Computed values

MACE-MPA-0+D3(BJ) (machine-learned potential) predicts that GeHf2O8Si (space group #8) (remark: doubtful: the cell and its end members may not have kept one structure) has an E_mix (ref. HfSiO4 and HfGeO4, both Ima2) of 1.235 meV per atom.